trigonal Tl2CO(11-20) slab (P3m1), 3.8 Å thin film / MACE-MPA-0 (machine-learned potential) / surface energy γ: 0.5 J/m2
bcc Fe (Im-3m), (110) surface, 4.0 Å film / PBE / surface energy γ: 2.4 J/m2; vs experiment: Fe (Im-3m): mean surface energy 2 J/m²
Heusler LuCu2In (Fm-3m), (110) surface, 6.8 Å film / PET-OMat-S (machine-learned potential) / surface energy γ: 1.2 J/m2
Ta2C (Fd-3m), (001) surface, 6.6 Å film / MACE-MPA-0 (machine-learned potential) / surface energy γ: 2.6 J/m2